compound; case; method; remark; result
rocksalt MgO with 4 Y_Mg and 2 V_Mg per 16 f.u.; most stable configuration found, fully relaxed, C2 symmetry, pseudocubic a ≤ b ≤ c, clamped single-domain values at 0 K; DFT-LDA; "the same calculation in r2SCAN+rVV10 missed its lab check; r2SCAN+rVV10 misses the rise in permittivity seen in real (Be,Mg)O films"; "lowest principal static dielectric constant 11.0; second-largest principal static dielectric constant 26.0; static dielectric constant κ along the highest-permittivity principal axis 29.3"
BaZrO3 perovskite with 2 Ta on Zr sites and 1 barium vacancy per 8 f.u.; lowest-energy ordering found, zero-stress cell, space group R-3m, pseudocubic lattice parameters a ≤ b ≤ c, single domain at 0 K under fixed strain; r²SCAN+rVV10 with PBEsol's Born charges and ε∞; this method missed its lab check; "lowest principal static dielectric constant 50.5; second-largest principal static dielectric constant 50.5; static dielectric constant κ along the highest-permittivity principal axis 57.5"
Ruddlesden-Popper form of Sr5Hf4O13; strain-fixed, single-domain Cmc2_1 at 0 K, stress-free, a ≤ b in the ideal Ruddlesden-Popper setting; r²SCAN+rVV10 with PBEsol's Born charges and ε∞; not checked against measurements; "lowest principal static dielectric constant 20.4; second-largest principal static dielectric constant 23.9; static dielectric constant κ along the highest-permittivity principal axis 30.6"
perovskite SrHfO3 with 1 Hf replaced by Zn and 2 Sr by La in a supercell of 8 formula units; most stable configuration found, fully relaxed, P1 symmetry, pseudocubic a ≤ b ≤ c, clamped single-domain values at 0 K; DFT-LDA; the same calculation in r2SCAN+rVV10 missed its lab check; "lowest principal static dielectric constant 26.5; second-largest principal static dielectric constant 26.8; static dielectric constant κ along the highest-permittivity principal axis 29.7"
perovskite SrHfO3 with 1 In for Hf and 1 Nb for Hf in 8 formula units; lowest arrangement found, stress-free, space group P-1, pseudocubic axes a ≤ b ≤ c, single domain at 0 K and fixed strain; r²SCAN+rVV10 with PBEsol's Born charges and ε∞; this method missed its lab check; "lowest principal static dielectric constant 26.2; second-largest principal static dielectric constant 34.4; static dielectric constant κ along the highest-permittivity principal axis 35.1"
Sn-alloyed RP Sr4Ti3O10 (2 Ti → Sn per 2 f.u.); lowest arrangement found, stress-free, space group Cmce, the ideal Ruddlesden-Popper cell's axes a ≤ b, single domain at 0 K and fixed strain; r²SCAN+rVV10 with PBEsol's Born charges and ε∞; "this method missed its lab check; the Ruddlesden-Popper cell can't hold tilts that may lower it; functionals give different space groups"; "lowest principal static dielectric constant 21.0; second-largest principal static dielectric constant 150; static dielectric constant κ along the highest-permittivity principal axis 153"
rutile TiO2 codoped with 2 Ga_Ti and 1 Mo_Ti per 16 f.u.; single-domain Cm phase, lowest-energy configuration sampled, clamped at its stress-free lattice, 0 K, parent rutile axes ordered a ≤ b; r²SCAN+rVV10 with PBEsol's Born charges and ε∞; "this method missed its lab check; functionals disagree on whether it's polar; the cell is polar, so this may be a frozen ferroelectric's response; undoped rutile TiO2 comes out much too soft"; "lowest principal static dielectric constant 178; second-largest principal static dielectric constant 197; static dielectric constant κ along the highest-permittivity principal axis 252"
perovskite SrHfO3 with 1 Mg for Hf and 1 W for Hf in 8 formula units; lowest arrangement found, stress-free, space group P-1, pseudocubic axes a ≤ b ≤ c, single domain at 0 K and fixed strain; r²SCAN+rVV10 with PBEsol's Born charges and ε∞; this method missed its lab check; "lowest principal static dielectric constant 27.2; second-largest principal static dielectric constant 33.5; static dielectric constant κ along the highest-permittivity principal axis 43.3"
perovskite SrZrO3:Ce (1 Ce_Zr per 8 f.u.); unstressed P-1 cell, pseudocubic setting a ≤ b ≤ c, monodomain, constant strain, 0 K; DFT-LDA; the same calculation in r2SCAN+rVV10 missed its lab check; "lowest principal static dielectric constant 30.6; second-largest principal static dielectric constant 31.9; static dielectric constant κ along the highest-permittivity principal axis 39.8"
RbTaO3 crystallized in a perovskite lattice; stress-free, space group Pm-3m, pseudocubic axes a ≤ b ≤ c, single domain at 0 K and fixed strain; DFT-LDA; "the same calculation in r2SCAN+rVV10 missed its lab check; a very soft mode makes the permittivity uncertain along one axis; functionals disagree over twofold along one direction; functionals disagree on whether it's polar; the soft mode is very sensitive to the pseudopotentials"; lowest principal static dielectric constant 1060
perovskite CaTiO3 with 6 Nd for Ca and 6 Al for Ti in 8 formula units; one quasi-random cell, stress-free, space group Pm, pseudocubic axes a ≤ b ≤ c, single domain at 0 K and fixed strain; r²SCAN+rVV10 with PBEsol's Born charges and ε∞; "this method missed its lab check; r2SCAN+rVV10 overestimates undoped CaTiO3's permittivity"; "lowest principal static dielectric constant 21.1; second-largest principal static dielectric constant 30.8; static dielectric constant κ along the highest-permittivity principal axis 31.0"
rocksalt CaO with 4 Ca replaced by Zn in a supercell of 16 formula units; single quasirandom supercell, lattice fixed at its zero-stress parameters, P1 symmetry, a ≤ b ≤ c in pseudocubic notation, single-domain state at 0 K; DFT (PBEsol); "the same calculation in r2SCAN+rVV10 missed its lab check; functionals give different space groups"; "lowest principal static dielectric constant 22.2; second-largest principal static dielectric constant 24.6; static dielectric constant κ along the highest-permittivity principal axis 31.3"
rutile TiO2 codoped with 2 Al_Ti and 1 Mo_Ti per 8 f.u.; Imm2 symmetry, lowest in energy of the configurations tested, zero-stress cell, axes as in ideal rutile (a ≤ b), single domain at constant strain and 0 K; r²SCAN+rVV10 with PBEsol's Born charges and ε∞; "this method missed its lab check; another form of the cell is lower in this method; functionals give different space groups; the cell is polar, so this may be a frozen ferroelectric's response; undoped rutile TiO2 comes out much too soft"; "lowest principal static dielectric constant 29.3; second-largest principal static dielectric constant 58.9; static dielectric constant κ along the highest-permittivity principal axis 167"
In/V co-substituted anatase TiO2 with 1 In and 1 V on the Ti sublattice per 16 f.u.; most stable ordering identified (P1), optimized at zero stress, undistorted anatase axes labeled so that a ≤ b, single-domain state at 0 K and fixed strain; r²SCAN+rVV10 with PBEsol's Born charges and ε∞; "this method missed its lab check; the cell is polar, so this may be a frozen ferroelectric's response"; "lowest principal static dielectric constant 27.3; second-largest principal static dielectric constant 48.7; static dielectric constant κ along the highest-permittivity principal axis 93.2"
perovskite CaTiO3 with 4 Ca replaced by Nd and 4 Ti by Al in a supercell of 8 formula units; single quasirandom supercell, lattice fixed at its zero-stress parameters, P1 symmetry, a ≤ b ≤ c in pseudocubic notation, single-domain state at 0 K; r²SCAN+rVV10 with PBEsol's Born charges and ε∞; "this method missed its lab check; the perovskite cell's tilts and polarity may come from its cation order; the cell is polar, so this may be a frozen ferroelectric's response; r2SCAN+rVV10 overestimates undoped CaTiO3's permittivity"; "lowest principal static dielectric constant 32.1; second-largest principal static dielectric constant 40.9; static dielectric constant κ along the highest-permittivity principal axis 42.4"
Ruddlesden-Popper form of Sr5Zr4O13; strain-fixed, single-domain Cmc2_1 at 0 K, stress-free, a ≤ b in the ideal Ruddlesden-Popper setting; DFT (PBEsol); "not checked against measurements; the cell is polar, so this may be a frozen ferroelectric's response"; "lowest principal static dielectric constant 24.7; second-largest principal static dielectric constant 31.6; static dielectric constant κ along the highest-permittivity principal axis 36.3"